Simulation summary

Formula	Space group	Case	Functional	Remark	Result
reaction Ir(C2H4)2(acac)* → Ir(CH3C(O)CC(CH3)O)(C2H4)2* + H* on Ir(111) precovered with 5.6 NH per nm²	-	1.61 nm² cell, acac: acetylacetonate	harmonic transition-state theory on rev-vdW-DF2	this method missed its lab check on clean surfaces' barriers; the layer has a lower arrangement that the search missed; the layer rearranges into a higher form than its reference, and a lower one may exist; the search may have missed a lower arrangement of the layer; may be too fast, as any rise to the separated fragments isn't counted	log10 kf(200 °C) in s⁻¹ 2.7; log10 kf(300 °C) in s⁻¹ 4.7; log10 kf(400 °C) in s⁻¹ 6.1; log10(reaction probability per collision from the gas) at 300 °C, site blocking by the layer ignored -4.4
4-atom Pd cluster on the bare TaC(100) surface	-	lowest-energy isomer identified, without surface reaction	RPBE	the same calculation in r2SCAN+rVV10 missed its lab check; this method wrongly makes the bulk metal magnetic	per-atom energy with the bulk metal as zero 0.11 eV
Co	No. 194	unsupported (0001) film with a thickness of 3.96 nm, made, 20-atomic-layer-thick film	RPBE on rescaled PBEsol geometries	-	N(EF) 0.905 states/(eV atom)
aminated monoclinic HfO2(001), with 3.8 bridging NH2 and 3.8 bridging OH per nm²	-	surface N atom (bonded to 2 H and Hf, and to C of the adsorbate; 0.7 Å above the adsorbate-free surface's top heavy atom) beside intact adsorbed hexafluoroacetylacetone (enol), coverage 0.95 per nm²	r²SCAN on r²SCAN+rVV10 geometries	the surface is metastable, as it has a lower form; at best metastable, as a reacted form is lower; a bond of the surface opens	ground-state QTAIM charge of N -1.25 e; Bader charge on N in the core-hole state, including the charge of the hole -1.27 e